DFT results

Calculations on Si3C2Ge (space group C2221) with PET-OMAD-S (machine-learned potential) yield a K_0 of 148 GPa.
Calculations on Ti3InO6 (space group R3) with SevenNet-0 (machine-learned potential) yield a K_0 of 109 GPa.
With PET-MAD-S 1.6 (machine-learned potential), we obtain for ordered Mg0.375Cd0.125Zn0.5Se (space group P3m1) a K_0 of 53 GPa.
Calculations on ordered AlP0.75As0.25 (space group Cm) with PBEsol yield a K_0 of 83 GPa.
With PET-OMat-S (machine-learned potential), we obtain for Co4Pt3Cu5 (space group Pmm2) a K_0 of 176 GPa.
Calculations on SnGeSiN4 (space group P21/m) with PBEsol yield a K_0 of 176 GPa.
With PBE+D3, we obtain for AgInI4 (space group P2/m) a K_0 of 19 GPa.
With PET-OMat-S (machine-learned potential), we obtain for Ca2Mg2HfScGe4 (space group Amm2) a K_0 of 67 GPa.